First-principles data

Q: What does detailed balance with unit sticking on optB88-vdW//rev-vdW-DF2 give for CH3 adsorbed on Sc/Si-terminated ScSi(010) (axes c < a < b) (remark: the same calculation in rev-vdW-DF2 missed its lab check on binding energies; the program warned about an electronic state)?
A: The log10(k_des/s⁻¹) at 200 °C is -8.2, the log10(k_des/s⁻¹) at 300 °C is -4.0 and the log10(k_des/s⁻¹) at 400 °C is -1.1.

Task: estimate the detailed balance with unit sticking on r²SCAN+rVV10//rev-vdW-DF2 result for the surface ring cyclo[C(CH2CH3)(SiH3)CHCHCHCH] on Si-terminated IrSi(011) (in the setting with b < a < c) (remark: the same calculation in rev-vdW-DF2 missed its lab check on binding energies).
Answer: log10(k_des/s⁻¹) at 200 °C -2.9, log10(k_des/s⁻¹) at 300 °C 1.0 and log10(k_des/s⁻¹) at 400 °C 3.7

Task: estimate the detailed balance with unit sticking on optB88-vdW//rev-vdW-DF2 result for CH3C(NH)NH2 adsorbed on Co(0001) (remark: the same calculation in rev-vdW-DF2 missed its lab check on binding energies).
Answer: log10(k_des/s⁻¹) at 200 °C 3.7, log10(k_des/s⁻¹) at 300 °C 6.3 and log10(k_des/s⁻¹) at 400 °C 8.1

Q: What does detailed balance with unit sticking on rev-vdW-DF2 give for EtCpH adsorbed on Ru/Si-terminated CsCl-type RuSi(110) (EtCpH: 1-ethylcyclopentadiene) (remark: this method missed its lab check on binding energies)?
A: The log10(k_des/s⁻¹) at 200 °C is 4.0, the log10(k_des/s⁻¹) at 300 °C is 6.6 and the log10(k_des/s⁻¹) at 400 °C is 8.4.